DFT results

| Crystal | Case | Method | Remark | ΔE$_{ads}$ before reaction (negative if bound) [eV] | E$_{rxn}$ (product vs. separated reactants) [eV] |
|---|---|---|---|---|---|
| otherwise H-passivated Si(001)-2×1 surface with rebonded SB steps | reaction P(SiH3)3(g) → P(SiH3)2* + SiH3* (dissociative adsorption) at two neighbouring rebonded atoms at a step's foot (bare Si and bare Si), 4.73 nm² slab cell | RPBE//r2SCAN+rVV10 | not checked against measurements | -0.46 | -1.82 |